Computed values

barium vanadium ruthenium oxide BaVRuO6 (space group P312), (11-20) face, 7.7 Å slab
functional: r2SCAN+D3(BJ)-ATM
remark: not the ground state
ionization energy: 5.3 eV

lutetium aluminum lanthanum oxide LuAlLa6O2 (space group Pmma)
functional: HSE06 hybrid DFT
remark: doubtful: it includes the strain energy of another functional's geometry
formation energy: -1.3 eV/atom

orthorhombic Cd2SnO4, (010) face, 9.9 Å slab
functional: DFT (PBEsol)
electron affinity: 5.3 eV

intermetallic LiNbFeSn (space group F-43m), (110) face, 4.3 Å slab
functional: r2SCAN+rVV10
largest spin moment on one atom: 2.847 μB

hafnium telluride HfTe4 (space group P4/mcc)
functional: DFT (PBEsol)
density of states within about 0.2 eV of the Fermi level: 0.275 states/eV per atom
shear modulus (Hill average): 24.48 GPa
Young's modulus (Hill average): 57.60 GPa
elastic constant C11: 79.59 GPa
elastic constant C12: 16.26 GPa
elastic constant C13: 6.62 GPa

barium lanthanum ruthenium oxide Ba2LaRuO6 (space group R-3), S incorporated on the O sublattice, 1/18 substitution
functional: HSE06 hybrid DFT
remark: not the ground state
lattice constant a: 6.066 Å
lattice constant c: 14.93 Å
mean distance from the doped site to its nearest neighbour: 2.345 Å
change in volume per atom: 3.513 %

intermetallic YPdGa (space group Pnma), (001) face, 15.0 Å slab
functional: r2SCAN+SOC
remark: doubtful: it includes the strain energy of another functional's geometry
surface energy: 1.6 J/m2

intermetallic BaLa2Pt (space group R-3m), (11-20) face, 10.6 Å slab
functional: DFT (PBEsol)
surface energy: 0.8 J/m2

Mg2Zn5O7 (space group Immm), Cu substituting for Zn (site 2 of 3), 20% Cu
functional: r2SCAN meta-GGA
lattice constant a: 3.063 Å
lattice constant b: 4.178 Å
lattice constant c: 21.48 Å
mean distance from the doped site to its 6 nearest neighbours: 2.221 Å
change in volume per atom: 1.840 %

yttrium scandium arsenide Y4ScAs5 (space group I4/m)
functional: HLE17
calculated band gap: 0.0 eV

intermetallic Zr4ZnIn (space group C2/m), (110) face, 14.5 Å slab
functional: DFT (PBEsol)
work function: 3.9 eV

VB2F8 (space group C2/m), neutral interstitial B, 33-atom host supercell
functional: r2SCAN+D3(BJ)
net spin moment of the cell: 10 μB
largest spin moment on one atom: 2.511 μB